{"formula": "V4W intermetallic", "sg": "R-3m", "case": "(11-20) surface plane, 8.5 Å film", "xc": "mTASK", "density of states within about 0.2 eV of the Fermi energy [states/eV per atom]": 1.143}
{"formula": "Ti2TaNi intermetallic", "sg": "P4/mmm", "case": "(110) surface plane, 6.3 Å film", "xc": "SOGGA", "density of states within about 0.2 eV of the Fermi energy [states/eV per atom]": 1.246}
{"formula": "NiWP2 (nickel tungsten phosphide)", "sg": "P63/mmc", "case": "(10-10) surface plane, 8.6 Å film", "xc": "HSEsol", "density of states within about 0.2 eV of the Fermi energy [states/eV per atom]": 0.412}
{"formula": "(10-10) Ni3Sn-type Ni3In surface", "case": "4.6 Å film", "xc": "DFT-r2SCAN", "density of states within about 0.2 eV of the Fermi energy [states/eV per atom]": 0.718, "near-EF spin polarization [%]": -44.62, "max. atomic spin moment ms [μB]": 0.725}
{"formula": "(100) AuAsTe surface", "sg": "P-1", "case": "11.8 Å film", "xc": "DFT-PBEsol", "density of states within about 0.2 eV of the Fermi energy [states/eV per atom]": 0.377}
{"formula": "Ag3Cu", "sg": "R-3m", "case": "(10-10) surface, 8.1 Å film", "xc": "DFT-r2SCAN", "density of states within about 0.2 eV of the Fermi energy [states/eV per atom]": 0.290}
{"formula": "HfCoAl intermetallic", "sg": "P-62m", "case": "(10-10) surface plane, 11.8 Å film", "xc": "r2SCAN+rVV10", "density of states within about 0.2 eV of the Fermi energy [states/eV per atom]": 0.793}
{"formula": "Sr2Pt2Sn intermetallic", "sg": "C2/c", "case": "(010) surface plane, 8.9 Å film", "xc": "r2SCAN+SOC", "density of states within about 0.2 eV of the Fermi energy [states/eV per atom]": 0.483}
{"formula": "YTiF6 (yttrium titanium fluoride)", "sg": "Fm-3m", "case": "(001) surface plane, 12.4 Å film", "xc": "DFT-PBEsol", "density of states within about 0.2 eV of the Fermi energy [states/eV per atom]": 0.452, "near-EF spin polarization [%]": 100, "max. atomic spin moment ms [μB]": 0.889}
{"formula": "Ti3Se (titanium selenide)", "sg": "Cmcm", "case": "(010) surface plane, 14.1 Å film", "xc": "r2SCAN+D3(BJ)-ATM", "density of states within about 0.2 eV of the Fermi energy [states/eV per atom]": 0.991}
{"formula": "TaTe5 (tantalum telluride)", "sg": "Cmcm", "case": "freestanding sheet, 1 layer", "xc": "HSE06+D3(BJ)", "density of states within about 0.2 eV of the Fermi energy [states/eV per atom]": 0.334}
{"formula": "Nb2VSe4", "sg": "C2/m", "xc": "DFT-r2SCAN", "remark": "not the ground state", "density of states within about 0.2 eV of the Fermi energy [states/eV per atom]": 0.398, "near-EF spin polarization [%]": 45.66, "max. atomic spin moment ms [μB]": 2.244}